First-principles data

We ran rev-vdW-DF2 on Hf<sub>4</sub>CN<sub>3</sub> in #65 (biaxially strained by +1% in the (001) plane, cell otherwise fixed) and found that its density of states within about 0.2 eV of the Fermi energy is 0.273 states/eV per atom.
When FeCoPdNi in #47 (under uniaxial strain of +3% in the [010] direction, other dimensions fixed) is calculated with GGA-PBE, the density of states within about 0.2 eV of the Fermi energy is 0.776 states/eV per atom, the spin polarization ratio near the Fermi energy is -61.12 %, the maximum local spin moment is 2.955 Bohr magnetons, the strain energy E<sub>s</sub> is 8.143 meV/atom and the uniaxial stress σ (positive in tension) is 7.026 GPa.